DFT results

Nb₂CN (space group No. 38) | r2SCAN+rVV10 | density of states within about 0.4 eV of the Fermi level: 0.484 states/eV per atom
Au | PBE+D3(BJ) (remark: doubtful: the k-mesh, or the interpolation on it, may be too coarse) | density of states within about 0.4 eV of the Fermi level: 0.347 states/eV per atom
ZrTiAl₂Sb₂ (space group No. 22), neutral Ti-on-Sb antisite defect, 36-atom cell | LDA | density of states within about 0.4 eV of the Fermi level: 0.583 states/eV per atom
Ir₇Pt (space group No. 65), neutral missing Ir atom (site 3 of 4), 32-atom cell | r2SCAN | density of states within about 0.4 eV of the Fermi level: 1.004 states/eV per atom
Fe₄C (space group No. 221), C-site O, 25% O | r2SCAN | density of states within about 0.4 eV of the Fermi level: 0.720 states/eV per atom | spin polarisation near the Fermi level: -52.19 % | net spin moment of the cell: 39.84 μB | largest spin moment on one atom: 3.037 μB
HfCo₂ (space group No. 227) | PBE+rVV10L | density of states within about 0.4 eV of the Fermi level: 1.292 states/eV per atom | spin polarisation near the Fermi level: -11.40 % | largest spin moment on one atom: 0.243 μB
rock-salt ZrN, neutral C interstitial defect, 54-atom cell | r2SCAN | density of states within about 0.4 eV of the Fermi level: 0.293 states/eV per atom
SnGe4 (space group Imm2), As substituting for Ge (site 5 of 5), 12.5% As | PBEsol | density of states within about 0.4 eV of the Fermi level: 0.202 states/eV per atom